Calculated properties

Calculations on half-Heusler LiAlSi(110) on top of tetragonal CuGaS2(110) with r2SCAN+rVV10 with HSE06 band edges yield a band offset VBM(film) − VBM(substrate) of 0.86 eV and a band offset CBM(film) − CBM(substrate) of -0.86 eV.
With HSE06 with spin–orbit coupling, we obtain for In0.8125Ga0.1875As0.1875P0.8125/InAs0.3125P0.6875 on InP(001) a band offset CBM(second layer) − CBM(first layer) of -0.089 eV, a band offset VBM(first layer) − VBM(second layer) of -0.085 eV, a computed Eg(first layer) of 1.194 eV and a computed Eg(second layer) of 1.020 eV.
With r2SCAN+rVV10, we obtain for orthorhombic GeS(100) with a rhombohedral PdCoO2(01-15) overlayer a minimum interfacial distance of 1.96 Å and an interfacial dipole of 0.38 eV.
Calculations on MgEr deposited on H-terminated diamond(001) with r2SCAN with HSE06 band edges (remark: this method failed its lab check; 4f levels left out) yield an n-type Schottky barrier of 4.59 eV and a p-type Schottky barrier of 0.71 eV.
Calculations on the a-ZrO2–crystalline CrNb interface, with 2 O/nm² at the interface with r2SCAN meta-GGA (remark: a learned potential made the glass; this method failed its lab check) yield an effective metal work function of 3.765 eV.
With r2SCAN+rVV10, we obtain for orthorhombic BiTi8O7(010) with a fcc Pt(100) overlayer a work of separation of 3.99 J/m², a minimum interfacial distance of 2.39 Å and a junction contact potential of 2.65 eV.
With r2SCAN meta-GGA, we obtain for TaAl3 on 3C-SiC(001) an interfacial energy γ of 2.34 J/m².
Calculations on Zr2Pd deposited on Ge(110) with r2SCAN meta-GGA yield an interfacial energy γ of -0.16 J/m².